Computed values

When calcium nickel silicide (Ca3Ni3Si2) (#62) is calculated with DFT-r2SCAN, the NN Ni–Si separation is 2.25 Å, the NN Ca–Ni separation is 2.79 Å and the NN Ca–Si separation is 2.99 Å.
When Y2RuZn4 intermetallic (#129) is calculated with DFT-r2SCAN, the small-sphere absorption in water over the 400–700 nm range is 13 μm²/μm³ and the small-sphere absorption in water over the 700–1350 nm range is 3.6 μm²/μm³.
We ran DFT-r2SCAN on La2CuGe2 (C2/m) and found that its fractional change in magnetic moment per fractional change in volume is 1.05 and its K is 69.4 GPa.
When barium cerium tantalum oxide (Ba2CeTaO6) (#12) is calculated with r2SCAN+U, the shear elastic modulus is 46.6 GPa, the Young modulus is 125 GPa, the Poisson's ratio is 0.34, the crystal density is 7.19 g/cm3, the K is 134 GPa and the Ranganathan–Ostoja-Starzewski anisotropy index is 0.86.
When Ca2Cu4In3 (Cmce) is calculated with DFT-r2SCAN, the (ρλ)_max (worst transport axis) is 17.4 ×10⁻¹⁶ Ω m².
We ran DFT-r2SCAN on zirconium iridium boride (ZrIr3B2) (#191) and found that its interband contribution to ε2 at 3 eV is 18 and its interband contribution to ε2 at 5 eV is 10.
We ran r2SCAN+rVV10 on C6H11NO2 (#14) and found that its NN H–O separation is 0.99 Å, its NN H–N separation is 1.02 Å, its NN C–H separation is 1.09 Å, its NN C–O separation is 1.24 Å and its NN C–N separation is 1.34 Å.
When Pd2GeSb (#26) is calculated with DFT-r2SCAN, the small-sphere absorption in water over the 400–700 nm range is 17 μm²/μm³ and the small-sphere absorption in water over the 700–1350 nm range is 5.4 μm²/μm³.
When lanthanum plutonium tantalum nitride (La2PuTaN5) (#36) is calculated with DFT-r2SCAN, the electron density-of-states effective mass is 0.62 mₑ, the effective density of states for electrons at T = 300 K is 1.2e+19 per cm³, the energy separation to the next conduction band of the same spin is 0.48 eV, the spin splitting between the conduction band edges is 0.30 eV, the hole mass is 2.8 mₑ and the hole density-of-states effective mass is 3.3 mₑ.
When C8H12CoN2O4S (#26) is calculated with r2SCAN+rVV10, the absolute value of eQV_zz/h at the cobalt nucleus is 121 MHz, the position of the highest-frequency peak in the cobalt NQR spectrum is 23.6 MHz, the electric field gradient Vzz at S is 0.75 ×10²¹ V/m², the S-site field-gradient asymmetry parameter is 0.05, the absolute value of eQV_zz/h at the sulfur nucleus is 1.26 MHz and the position of the highest-frequency peak in the sulfur NQR spectrum is 0.630 MHz.
When Y3Mg3Ir2Pt intermetallic (#189) is calculated with DFT-r2SCAN, the interband contribution to ε2 at 3 eV is 13 and the interband contribution to ε2 at 5 eV is 5.2.
When Hf4ON (#109) is calculated with DFT-r2SCAN, the average partial charge on hafnium by Bader partitioning is 0.88 e, the average partial charge on oxygen by Bader partitioning is -1.52 e and the average partial charge on nitrogen by Bader partitioning is -2.00 e.